compound, system, theory, result
bare AlN(10-10), "surface Al atom (bonded to 3 N, and to C of the adsorbate; 0.1 Å above the adsorbate-free surface's top heavy atom) beside intact adsorbed C2H4, coverage 1.08 per nm²", r²SCAN+rVV10, Al-N bond length (min) 1.88 Å; longest Al-N bond distance 1.94 Å; substrate–adsorbate bond distance d(Al–C) 1.97 Å
gaseous tris(dimethylamido)aluminium dimer ([Al(NMe2)3]2), "Al atom (bonded to 4 N; one of 2 alike), isolated gas-phase molecule", r²SCAN+rVV10, Al-N bond length (min) 1.80 Å; longest Al-N bond distance 1.96 Å